Computed values

| formula | symmetry | system | method | remark | result |
|---|---|---|---|---|---|
| cubic titanium(III) nitride (TiN) | Fm-3m | helium trapped by the nitrogen vacancy, He with 3 Ti and 3 N neighbors, including vacancy formation, chemical potentials from gaseous He and pure N | r2SCAN+rVV10 on rescaled r2SCAN geometries | not checked against measurements | solution energy (without zero-point energy) 6.73 eV; solution energy (with zero-point energy from r2SCAN) 6.82 eV |
| amorphous Al2O3 with an OH coverage of 7.2 nm⁻² | - | etch step *Al + *OH + HBr(g) → *Al-Br + H2O(g) (HBr turning OH into H2O), simulation cell with a 1.11 nm² cross-section parallel to the surface | rev-vdW-DF2//r2SCAN+rVV10 | not checked against measurements; one patch of a glass that a learned potential made; the surface is metastable, as it has a lower form | adsorption energy before reaction (negative if bound) -0.47 eV; reaction energy (from the separated reactants to the separated products, at the best site found) -0.46 eV |
| clean, flat bcc Mo(100) surface | - | lateral cell area of 159 Å² | LAK + Boltzmann transport | the same calculation in r2SCAN missed its lab check; the bare face reconstructs in this cell | diffuseness 1 - p of electron scattering (share of drift momentum lost, 0 if specular) 0.631; added resistivity times thickness per surface of a thick film 8.49 μΩ cm nm; diffuseness 1 - p of electron scattering (share of drift momentum lost, 0 if specular) (before relaxation) 0.696; added resistivity times thickness per surface of a thick film (if it were fully diffuse) 13.44 μΩ cm nm |
| surface step Al(Me-amd)(CH3)2(ads) → Al(Me-amd)(CH3)(ads) + CH3(ads) on the Al/Rh termination of RhAl(110) | - | Me-amd: N,N'-dimethylacetamidinate | rev-vdW-DF2 | - | Al-C distance in the transition state (breaking bond) 2.77 Å; magnitude of the transition state's imaginary frequency (rigid slab) 55 cm-1; net Bader charge on the adsorbate in the transition state -0.06 e; zero-point correction to the forward barrier -0.03 eV |
| H/Si(100)-(2×1) (1 H per dimer atom) + HF (2.5 nm⁻²) | - | recoil ejection of SiF3 from the surface, T = 0 K, supercell area 1.18 nm², outward normal recoil of the whole SiF3 species, with its Si atom 0.93 Å deeper than the topmost atom and 1 Si–Si bond to the surface | RPBE on r2SCAN geometries | the same calculation in r2SCAN missed its lab check on differences between elements' cohesive energies | frozen-atom removal energy (to take neutral SiF3 far away with every atom frozen) 2.19 eV |
| amorphous Ga2O3 | - | Ga atom (bonded to 5 O; 1.92 Å from the defect) at an O vacancy (charge +2; the missing O was bonded to 3 Ga; nearest metals Ga at 1.9 Å, Ga at 2.1 Å, Ga at 2.3 Å, Ga at 3.0 Å and Ga at 3.1 Å) | HSE06 on r2SCAN geometries | such values missed their lab check; a learned potential made the glass; includes a lasting rearrangement of the glass | quadrupole coupling C_Q of ⁷¹Ga 17.9 MHz |
| interstitial H in amorphous In-Ga-Zn-O with an In:Ga:Zn atomic ratio of 1:2:1 | - | 171-atom supercell, sample 2, E_F at the CBM, referenced to ½H2 | HSE06 (relaxed in HSE06) | a learned potential made the glass; not checked against measurements | formation energy at the most stable site (charge +1) -0.95 eV; formation energy at the most stable site (charge -1, counting only the hydride at -1) 0.55 eV |
| a-InGaZnO4 obtained at a quenching rate of 3 K ps⁻¹ | - | In atom (neighbours O at 2.13, 2.15, 2.17, 2.25 and 2.38 Å; H at 1.92 Å; nearest metal Ga at 3.14 Å; 1.92 Å from the defect) at an O vacancy holding two H (charge +2; as one H on metal and a hydroxyl; the missing O was bonded to 3 In and 1 Zn; nearest metals In at 2.1 Å, In at 2.1 Å, In at 2.6 Å, Zn at 2.7 Å and Ga at 3.2 Å) | LAK on r2SCAN geometries | such values missed their lab check, which had only other elements; a learned potential made the glass | quadrupole coupling C_Q of ¹¹⁵In 181 MHz; field-gradient asymmetry η 0.70 |
| cubic BaAl2 | Fd-3m | r2SCAN-relaxed structure | HSE06 | - | mean Fermi velocity 7.96 ×10⁵ m/s |
| the gas-phase ion-pair formation e⁻ + Ta(NtBu)(NH2) → Ta(NtBu)⁺ + NH2⁻ + e⁻ | - | - | PBE0-D3(BJ)//ωB97X-D3(BJ) | not checked against measurements; a ground state's spin is unsure | thermochemical threshold energy at 0 K 10.30 eV |
| SiHCl adsorbed on the silicon-terminated (021) face of the C49 polymorph of TiSi2 (a axis shortest, b axis longest) | - | - | rev-vdW-DF2 | this method missed its lab check | formation energy (against SiH4(g), HCl(g) and H2(g)) -1.48 eV |
| isolated neutral Ar–Se diatomic system | - | lowest-energy state found, μ > 0 for Se(δ+) polarity | scalar-relativistic r2SCAN | - | dipole moment (1.8 Å apart) -3.16 D; dipole moment (2 Å apart) -2.93 D; dipole moment (2.2 Å apart) -2.60 D; dipole moment (2.4 Å apart) -1.49 D; dipole moment (2.6 Å apart) -1.07 D; dipole moment (2.8 Å apart) -0.74 D |
| β-trisilicon tetranitride | - | P_{Si}–C_{Si}, charge +1, Cs symmetry, local vibrational mode: the 2nd highest of 5 | RPBE at r2SCAN's lattice | - | harmonic wavenumber 1216 cm-1 |
| 3-layer stack of WSi2N4 in AbBcBbA CaAbAaC AcCbCcA stacking | - | site letters run upward through the stack, cations lowercase and anions uppercase | r2SCAN+rVV10 | - | lattice constant (fixed at the lone layer's) 2.895 Å |
| amorphous InGaZnO_x (In/Ga/Zn molar ratio 5/1/3) | - | O atom (bonded to 3 In and 2 Zn at 2.04 to 2.56 Å), defect-free quenched configuration #2 | HSE06 on r2SCAN geometries | such values missed their lab check; a learned potential made the glass | quadrupole coupling C_Q of ¹⁷O 0.93 MHz |
| Ru(0001)-(2×2) with 0.25 ML of O in hcp sites | - | surface Ru atom (bonded to O and 9 Ru, and to 2 C of the adsorbate; 0.9 Å below the adsorbate-free surface's top heavy atom) beside intact adsorbed CoCp(CO)2, at a coverage of 0.99/nm² | r2SCAN ΔSCF on r2SCAN+rVV10 geometries | its lab check passed, but had no case like this | core-level Ru 3d5/2 binding energy (from the Fermi level, calibrated to one measured line) 280.19 eV; core-level Ru 3d5/2 binding-energy shift (relative to the substrate's own line) 0.20 eV; initial-state part of the Ru 3d5/2 shift (relative to the substrate's own line) 0.24 eV; final-state (screening) part of the Ru 3d5/2 shift (relative to the substrate's own line) -0.04 eV |
| gaseous AlPhCl2 | - | - | PBE0-D3(BJ) | - | dipole moment 2.61 D; HOMO energy -7.68 eV; computed HOMO-LUMO gap 6.09 eV; zero-point energy 247.6 kJ/mol; standard entropy at 298 K 395 J/(mol K); harmonic wavenumber of the strongest infrared band 599 cm-1 |
| amorphous GaZnO_x (Ga/Zn = 2/1) | - | Ga atom (bonded to 5 O; to 4 O without the defect; 3.07 Å from the defect) at an O vacancy holding one H (charge +1; as H on metal; the missing O was bonded to 2 Ga and 1 Zn; nearest metals Ga at 1.8 Å, Zn at 2.0 Å, Ga at 2.5 Å, Zn at 3.1 Å and Ga at 3.3 Å) | LAK on r2SCAN geometries | such values missed their lab check; a learned potential made the glass | quadrupole coupling C_Q of ⁷¹Ga 13.6 MHz |
| amorphous Si2N2O surface carrying 1.7 × 10¹⁴ NH2, 3.4 × 10¹⁴ OH and 3.4 × 10¹⁴ NH per cm² | - | band of the Si-O stretch of OH bonded to Si (mixed with the motion of the slab's own bonds; the higher in wavenumber of 2 such; 3 modes per cell), cell covering 1.2 square nanometres | PBEsol | one small patch, and a learned potential made the glass | mean length of the stretching bonds 1.633 Å |
| aqueous equilibrium [Ce(OH)(H2O)7]³⁺ ⇌ [CeO(H2O)6]²⁺ + H2O + H⁺ | - | - | ωB97M-V/C-PCM//B3LYP-D4 with no outer waters and a literature proton hydration energy | the same calculation in ωB97M-V/SMD missed its lab check | pKa at 25 °C -12.0 |
| isolated neutral Ti–Xe diatomic system | - | lowest electronic state found, relative to the separated-atom limit | scalar-relativistic r2SCAN | not checked against measurements; r2SCAN's free Ti atom has a configuration that isn't the lowest in CCSD(T) | interaction energy (1 Å apart) 187.0 eV; interaction energy (1.1 Å apart) 126.1 eV; interaction energy (1.2 Å apart) 85.70 eV; interaction energy (1.3 Å apart) 60.01 eV; interaction energy (1.4 Å apart) 42.18 eV; interaction energy (1.5 Å apart) 29.82 eV |
| α-quartz silicon(IV) oxide | P3221 | Va_{O}–S_{O}, net spin moment: 1 μB for charge -1, 0 μB for charge -2, metastable defect configuration for charge -2 | DD-r2SCAN | the same atoms are lower as another defect; such values missed their lab check | emission width at 0 K (hole capture at charge -2) 0.70 eV |
| tetragonal (P42/nmc) phase of ZrO2 doped with Ca on 3.12% of cation sites, with 1.56% of the O sites vacant for charge compensation | - | ε_xx = ε_yy = -3% referred to the polar phase's (001) plane, this phase's own lowest-energy orientation, one SQS realization, Zr31CaO63 | LDA | the same calculation in r2SCAN+rVV10 missed its lab check | mean static permittivity (at fixed strain) 32.7; static permittivity normal to the film (at fixed strain, with its fourfold axis along the film's normal) 20.9; lowest principal static permittivity (at fixed strain) 20.9; middle principal static permittivity (at fixed strain) 35.9; highest principal static permittivity (at fixed strain) 41.3 |
| product complex of the gas-phase protolysis CoCp(CO)2 + CH3OH → Co(CH3O)(CO)2 + CpH | - | total electron spin 0 | PBE0-D3(BJ)//ωB97X-D3(BJ) | not checked against measurements | enthalpy at 298 K relative to the separated reactants 115.4 kJ/mol |
| isolated neutral K–Bi diatomic system | - | potassium projectile, bismuth target at rest, energies in the laboratory system, classical scattering by the repulsive branch of the lowest state identified | scalar-relativistic r2SCAN | not checked against measurements | nuclear stopping cross section (at 119 eV) 163 eV Å²; nuclear stopping cross section (at 356 eV) 292 eV Å²; nuclear stopping cross section (at 1187 eV) 511 eV Å²; nuclear stopping cross section (at 3561 eV) 786 eV Å² |
| S substituting for Co at the Σ9 (221)[1-10] symmetric tilt grain boundary in fluorite CoSi2 | - | solute coverage of one atom per 1.27 nm² | r2SCAN | not checked against measurements | Rice-Wang change in the work of separation per solute atom (negative if embrittling) (solute left where the cleavage finds it) -2.46 eV; change in the work of separation per area (solute left where the cleavage finds it) -0.31 J/m²; free-surface segregation energy from a substitutional site in bulk CoSi2 (negative if bound) (solute left where the cleavage finds it) -2.44 eV |
| cubic elemental rhodium (Rh) | Fm-3m | Os_Rh at the 1/2⟨110⟩ edge dislocation, 1/2⟨110⟩(111) slip system, dislocation line along ⟨112⟩, one defect every 9.3 Å along the dislocation | RPBE on PBEsol geometries | the same calculation in r2SCAN missed its lab check in other metals | binding energy to the dislocation (positive if they attract) 0.00 eV |
| ruthenium adatom on titanium (0001) | - | - | PBEsol | the program warned about an electronic state | distance to the nearest Ti atom (at its lowest site) 2.32 Å; height above the clean surface's outermost atom (at its lowest site) 1.53 Å; magnitude of its Hirshfeld spin moment (at its lowest site) 0.00 μB |
| gas-phase reaction InF3(NH3) → InF3 + NH3 | - | - | a collision-limit estimate on ωB97M-V//PBE0-D3(BJ) | not checked against measurements | log10 of an upper bound on the high-pressure rate constant in s⁻¹ (200 °C) 1.7; log10 of an upper bound on the high-pressure rate constant in s⁻¹ (300 °C) 4.3; log10 of an upper bound on the high-pressure rate constant in s⁻¹ (400 °C) 6.2 |
| C | Fd-3m | Si on C's site next to interstitial H, charge +1, C1 symmetry, local vibrational mode: the highest of 2, an asymmetric C-H-C stretch | HSE06 at r2SCAN's lattice | rough, as the stretch pulls hard on its neighbours | harmonic wavenumber (96-site cell, one k-point) 2979 cm-1 |
| clean RuAl(110) | - | surface Ru atom (bonded to 6 Al and 4 Ru, and to Cl of the adsorbate; 0.1 Å above the adsorbate-free surface's top heavy atom; one of 4 alike) beside intact adsorbed WCl6, at a coverage of 1.00/nm² | PBEsol ΔSCF on r2SCAN+rVV10 geometries | its lab check passed, but had no case like this; its calibration, in a metal, may not carry over; at best metastable, as a reacted form is lower | core-level Ru 3d5/2 binding energy (from the Fermi level, calibrated to one measured line) 278.62 eV |
| SiCl2CH2CHCH2/PtSi(011), Si-terminated, axes b < a < c | - | - | rev-vdW-DF2 | - | shortest bond from adsorbate C to surface Si 1.94 Å; shortest bond from adsorbate Si to surface Pt 2.36 Å; shortest bond from adsorbate Cl to surface Si 2.40 Å; longest C-C bond length within the adsorbate 1.57 Å; C-Si bond length within the adsorbate 1.91 Å; longest Si-Cl bond length within the adsorbate 2.29 Å |